Relaxed structures from a DFT study of Sn on Zn's site in ZnSe (F-43m)

They can include metastable forms and reference structures, such as a clean host or a free molecule. Learned potentials proposed many of the starting structures, and made any amorphous part.

A periodic cell (Se108SnZn107, charge +1, net moment 1 μB), relaxed in HSE06:
216
Lattice="0 16.9995 0 -16.9995 0 0 0 0 16.9995" pbc="T T T"
Zn -11.314 0.001 -0.001
Zn -5.684 0.001 -0.001
Zn -8.499 2.839 -0.001
Zn -2.904 2.906 0.035
Zn -5.686 5.688 0.004
Zn 0.001 5.686 -0.001
Zn -14.16 8.501 -0.001
Zn -8.499 8.501 -0.001
Zn -2.837 8.501 -0.001
Zn -11.312 11.314 0.004
Zn 0.001 11.315 -0.001
Zn -14.094 14.096 0.034
Zn -8.499 14.162 -0.001
Se -9.912 1.419 1.417
Se -4.261 1.42 1.417
Se -12.721 4.279 1.427
Se -7.085 4.255 1.416
Se -1.417 4.263 1.417
Se -15.581 7.088 1.417
Se -9.908 7.092 1.421
Se -4.252 7.088 1.416
Se -12.745 9.914 1.416
Se -7.089 9.911 1.421
Se -1.417 9.914 1.417
Se -15.58 12.739 1.417
Se -9.912 12.748 1.416
Se -4.276 12.724 1.427
Se -12.737 15.582 1.417
Se -7.085 15.583 1.417
Se -15.45 1.55 1.549
Se -1.545 15.455 1.544
Zn -8.499 0.001 2.837
Zn -11.316 2.839 2.837
Zn -5.68 2.845 2.843
Zn -14.16 5.684 2.837
Zn -8.498 5.672 2.837
Zn -2.843 5.682 2.843
Zn -11.328 8.502 2.837
Zn -5.67 8.5 2.837
Zn 0.001 8.501 2.837
Zn -14.155 11.32 2.843
Zn -8.5 11.33 2.837
Zn -2.837 11.318 2.837
Zn -11.318 14.157 2.843
Zn -5.681 14.163 2.837
Zn -2.903 0.038 2.903
Zn -0.035 2.906 2.904
Zn -16.962 14.097 2.902
Zn -14.094 16.965 2.904
Se -12.72 1.43 4.277
Se -7.086 1.419 4.252
Se -1.417 1.42 4.261
Se -15.57 4.28 4.277
Se -9.911 4.256 4.253
Se -4.25 4.252 4.25
Se -12.744 7.089 4.253
Se -7.082 7.085 4.252
Se -1.416 7.088 4.252
Se -15.581 9.914 4.252
Se -9.915 9.917 4.252
Se -4.253 9.914 4.253
Se -12.747 12.75 4.25
Se -7.086 12.747 4.253
Se -1.427 12.724 4.276
Se -15.58 15.583 4.261
Se -9.912 15.583 4.252
Se -4.276 15.573 4.276
Zn -5.685 0.006 5.685
Zn 0.001 0.001 5.684
Zn -14.16 2.839 5.681
Zn -8.498 2.839 5.67
Zn -2.843 2.845 5.68
Zn -11.328 5.671 5.669
Zn -5.669 5.671 5.669
Zn -0.004 5.688 5.686
Zn -14.16 8.502 5.67
Zn -8.499 8.501 5.668
Zn -2.837 8.5 5.669
Zn -16.994 11.314 5.685
Zn -11.329 11.331 5.669
Zn -5.669 11.331 5.669
Zn -14.155 14.157 5.68
Zn -8.5 14.163 5.669
Zn -2.837 14.163 5.681
Zn -11.312 16.996 5.686
Se -15.58 1.419 7.085
Se -9.908 1.423 7.089
Se -4.252 1.419 7.086
Se -12.744 4.256 7.086
Se -7.082 4.254 7.082
Se -1.416 4.255 7.085
Se -15.577 7.091 7.089
Se -9.914 7.086 7.083
Se -4.252 7.085 7.082
Se -12.746 9.917 7.082
Se -7.083 9.917 7.083
Se -1.421 9.911 7.089
Se -15.581 12.748 7.085
Se -9.915 12.748 7.082
Se -4.253 12.747 7.086
Se -12.745 15.583 7.085
Se -7.089 15.579 7.089
Se -1.417 15.583 7.085
Zn -14.16 0.001 8.499
Zn -8.499 0.001 8.499
Zn -2.837 0.001 8.499
Zn -11.328 2.839 8.5
Zn -5.67 2.839 8.498
Zn 0.001 2.839 8.499
Zn -14.16 5.672 8.5
Zn -8.499 5.67 8.499
Zn -2.837 5.672 8.498
Zn -11.329 8.501 8.499
Zn -5.668 8.501 8.499
Zn 0.001 8.501 8.499
Zn -14.16 11.33 8.498
Zn -8.499 11.332 8.499
Zn -2.837 11.33 8.499
Zn -11.328 14.163 8.498
Zn -5.67 14.163 8.499
Zn 0.001 14.162 8.499
Se -12.745 1.419 9.912
Se -7.089 1.423 9.908
Se -1.417 1.419 9.912
Se -15.581 4.254 9.912
Se -9.915 4.254 9.915
Se -4.253 4.256 9.911
Se -12.746 7.085 9.915
Se -7.083 7.086 9.914
Se -1.421 7.091 9.908
Se -15.577 9.911 9.908
Se -9.914 9.916 9.914
Se -4.252 9.917 9.915
Se -12.744 12.746 9.911
Se -7.082 12.748 9.915
Se -1.416 12.748 9.912
Se -15.581 15.583 9.912
Se -9.908 15.579 9.908
Se -4.252 15.583 9.912
Zn -11.312 0.006 11.312
Zn 0.001 0.001 11.314
Zn -14.155 2.845 11.318
Zn -8.5 2.839 11.328
Zn -2.837 2.839 11.316
Zn -16.994 5.688 11.312
Zn -11.329 5.671 11.329
Zn -5.669 5.671 11.328
Zn -14.16 8.5 11.328
Zn -8.499 8.501 11.329
Zn -2.837 8.502 11.328
Zn -11.328 11.331 11.328
Zn -5.669 11.331 11.329
Zn -0.004 11.314 11.311
Zn -14.16 14.163 11.316
Zn -8.498 14.163 11.328
Zn -2.843 14.157 11.318
Zn -5.686 16.996 11.312
Se -15.58 1.42 12.737
Se -9.912 1.419 12.745
Se -4.277 1.43 12.72
Se -12.747 4.252 12.747
Se -7.086 4.256 12.744
Se -1.427 4.279 12.721
Se -15.581 7.088 12.745
Se -9.915 7.085 12.746
Se -4.253 7.089 12.744
Se -12.744 9.914 12.744
Se -7.082 9.917 12.746
Se -1.416 9.914 12.745
Se -15.57 12.723 12.72
Se -9.911 12.746 12.744
Se -4.25 12.75 12.747
Se -12.721 15.573 12.72
Se -7.085 15.583 12.745
Se -1.417 15.582 12.737
Zn -14.095 0.035 14.095
Zn -16.964 2.904 14.095
Zn -0.035 14.095 14.093
Zn -2.904 16.965 14.093
Zn -8.499 0.001 14.16
Zn -11.318 2.845 14.155
Zn -5.681 2.839 14.16
Zn -14.155 5.682 14.155
Zn -8.5 5.672 14.16
Zn -2.837 5.684 14.16
Zn -11.328 8.5 14.16
Zn -5.67 8.502 14.16
Zn 0.001 8.501 14.16
Zn -14.16 11.318 14.16
Zn -8.498 11.33 14.16
Zn -2.843 11.32 14.155
Zn -11.316 14.163 14.16
Zn -5.68 14.157 14.155
Se -15.45 15.45 15.45
Se -1.549 1.549 15.451
Se -12.738 1.42 15.58
Se -7.085 1.419 15.58
Se -15.58 4.262 15.58
Se -9.912 4.254 15.581
Se -4.277 4.279 15.57
Se -12.745 7.088 15.581
Se -7.089 7.091 15.577
Se -1.417 7.088 15.58
Se -15.58 9.914 15.58
Se -9.908 9.911 15.577
Se -4.252 9.914 15.581
Se -12.72 12.723 15.57
Se -7.086 12.747 15.581
Se -1.417 12.739 15.58
Se -9.912 15.583 15.58
Se -4.261 15.582 15.58
Sn -16.997 0.003 16.997
Zn -14.095 2.905 16.964
Zn -11.312 5.688 16.994
Zn -5.685 11.314 16.994
Zn -2.903 14.097 16.962
